r2SCAN gives an H atom (neighbours Ga at 1.58 Å (which has 3 O), Zn at 1.76 Å (3 O); nearest O at 2.44 and 2.60 Å) at an O vacancy holding one H (charge 0; as H on metal; the missing O was bonded to 2 Ga and 1 Zn; nearest metals Ga at 1.8 Å, Ga at 1.8 Å, Zn at 1.9 Å, Zn at 3.3 Å and Zn at 3.4 Å) in amorphous oxide of Ga and Zn in the atomic ratio 1:5 (remark: a learned potential made the glass; it may ionize in a larger cell; this form is never the stable one in HSE06) a s-orbital spin population in the atom's PAW sphere of 0.026 electrons.

r²SCAN on r²SCAN+rVV10 geometries gives a C atom (bonded to O and W, and to O of the surface) of intact adsorbed W(CO)6 on clean m-ZrO2(-111) (coverage = 0.75/nm2) a ground-state Bader charge of C of 1.22 e.

r²SCAN with semicore states gives a Ga atom (bonded to 4 O at 1.80 to 1.94 Å) in amorphous Ga-Zn oxide (Ga:Zn = 5:1) (defect-free, quenched sample 8) (remark: such values missed their lab check; a learned potential made the glass) a NQCC C_Q for Ga-71 of 19.0 MHz.

harmonic transition-state theory on r²SCAN+rVV10//rev-vdW-DF2 gives the conversion of Al(C2H5)* + H* to Al* + C2H6* over NiAl(100) with Al termination (remark: the same calculation in rev-vdW-DF2 missed its lab check on barriers) a log10 k_fwd (s⁻¹ per site, unit coverages) at 200 °C of -6.0, a log10 k_fwd (s⁻¹ per site, unit coverages) at 300 °C of -2.7, a log10 k_fwd (s⁻¹ per site, unit coverages) at 400 °C of -0.4 and a log10 of the reverse reaction rate per site in s⁻¹ at unit coverages and 300 °C of 0.1.

transition-state theory with Eckart tunneling on PW6B95-D3(BJ)//ωB97X-D3(BJ) (ωB97X-V for some structures) predicts that the vapor-phase conversion of MoF6 and Ga(CH3)3 into Mo(CH3)F5 and Ga(CH3)2F by exchange of ligands (remark: not checked against measurements) has a log10 of the high-pressure-limit rate constant (cm³ molecule⁻¹ s⁻¹) at 100 °C of -18.8, a log10 of the high-pressure-limit rate constant (cm³ molecule⁻¹ s⁻¹) at 200 °C of -18.0, a log10 of the high-pressure-limit rate constant (cm³ molecule⁻¹ s⁻¹) at 300 °C of -17.4 and a log10 of the high-pressure-limit rate constant (cm³ molecule⁻¹ s⁻¹) at 400 °C of -17.0.

RPBE//r²SCAN+rVV10 gives the reaction N-H* + Mn(EtCp)2 → N-Mn(EtCp)* + EtCpH (first ligand exchange) on β-Si3N4(0001) with 6.0 NH2 and 6.0 NH per nm² (1.50 nm² cell) (remark: not checked against measurements) a desorption energy of the gaseous product of -0.99 eV.

r²SCAN+rVV10 gives a 5-atom Ni cluster on monolayer MoTe2 (unreacted with the surface) (remark: this method missed its lab check; an atom lies within the surface; rests on an intact structure that is metastable against reacting with the surface; the flat form isn't level) an energy change on going from the flat-lying to the heaped or upright form of -0.30 eV.

r²SCAN+rVV10//rev-vdW-DF2 gives the reaction Ti(CH3)2Cp2(g) + SiCl4(g) → TiSi(s) + 6 C2H2(g) + 4 HCl(g) (remark: this method missed its lab check, putting depositions too far uphill) a reaction energy without zero-point or thermal corrections of 18.21 eV, a ΔG at 200 °C with each gas at 1 bar of 11.33 eV, a ΔG at 300 °C with each gas at 1 bar of 10.08 eV and a ΔG at 400 °C with each gas at 1 bar of 8.82 eV.